Rb2InAlSe4 (Fddd)
functional: r2SCAN+rVV10
magnitude of the In quadrupole coupling constant: 69.0 MHz
highest zero-field quadrupole resonance frequency of the In nuclei: 10.9 MHz
V_zz(Al): -0.084 ×10²¹ V/m²
η of the EFG at Al: 0.13
magnitude of the Al quadrupole coupling constant: 0.298 MHz
highest zero-field quadrupole resonance frequency of the Al nuclei: 0.089 MHz

orthorhombic CaMgSb2 (Pnma, no. 62)
functional: r2SCAN+rVV10
remark: metallic, and in good metals electrons carry most of the heat
ratio of bulk modulus to shear modulus: 1.36
P-wave velocity V_P: 4.11 km/s
speed of sound (transverse waves): 2.50 km/s
average elastic wave velocity v_m: 2.76 km/s
Debye temperature θ_D: 272 K
κ_ph,min: 0.56 W/(m·K)

monoclinic INa3O6Rb2 (C2/m, no. 12)
functional: r2SCAN+SOC
valence-band spin splitting: 0.00 meV
VB spin-splitting coefficient α: 0.00 eV Å
spin splitting of the conduction band: 0.00 meV
conduction-band spin-splitting coefficient α: 0.00 eV Å

BaCa2MoO6 (R-3)
functional: r2SCAN meta-GGA
theoretical direct band gap: 3.04 eV

orthorhombic Np2O9P2 (Cmce, no. 64)
functional: r2SCAN meta-GGA
energy above the ground-state hull: 0.0 meV/atom
atomization energy per atom: 6.19 eV per atom
crystallographic density D_x: 5.60 g/cm³
SOC-corrected formation energy: -3.029 eV per atom

BaIr2GaGe (I4mm)
functional: r2SCAN meta-GGA
imaginary dielectric function ε_2 (interband only) at 3 eV: 16
imaginary dielectric function ε_2 (interband only) at 5 eV: 5.9

cubic F12Na3Zn4 (Im-3, no. 204)
functional: r2SCAN meta-GGA
V_zz(Na): 1.68 ×10²¹ V/m²
η of the EFG at Na: 0.30
magnitude of the Na quadrupole coupling constant: 4.22 MHz
highest zero-field quadrupole resonance frequency of the Na nuclei: 2.14 MHz
V_zz(Zn): 0.75 ×10²¹ V/m²
η of the EFG at Zn: 0.00

CoNi2AuN (P4/mmm)
functional: r2SCAN meta-GGA
plasma frequency: 3.53 eV
Fermi velocity v_F (rms): 3.31 ×10⁵ m/s
electrical resistivity times electron MFP: 14.6 ×10⁻¹⁶ Ω m²
min. plasma freq.: 3.13 eV
largest principal plasma frequency: 3.71 eV
best-axis ρλ: 13.9 ×10⁻¹⁶ Ω m²

tetragonal Bi2ClO4Tb (P4/mmm, no. 123)
functional: r2SCAN meta-GGA
average Bader volume of Tb: 13.3 Å³
average Bader volume of Bi: 19.9 Å³
average Bader volume of O: 13.2 Å³
average Bader volume of Cl: 28.5 Å³

rhombohedral MgO2V (R-3m, no. 166)
functional: r2SCAN+U
ratio of bulk modulus to shear modulus: 1.45
P-wave velocity V_P: 8.54 km/s
speed of sound (transverse waves): 5.12 km/s
average elastic wave velocity v_m: 5.66 km/s
Debye temperature θ_D: 792 K
κ_ph,min: 2.3 W/(m·K)

rhombohedral Bi2CaO4 (R-3m, no. 166)
functional: r2SCAN+rVV10
average Bader volume of Ca: 12.3 Å³
average Bader volume of Bi: 25.0 Å³
average Bader volume of O: 16.2 Å³

rhombohedral MgPb4Se5 (R-3m, no. 166)
functional: r2SCAN shifted to the HSE06 gap+SOC
long-wavelength refractive index: 4.18
high-frequency dielectric constant: 17.5
index of refraction at 589 nm: 4.99
birefringence in the long-wavelength limit: 0.109
589 nm birefringence: 0.486
lowest photon energy with direct absorption coefficient α_dir ≥ 1 μm⁻¹: 0.67 eV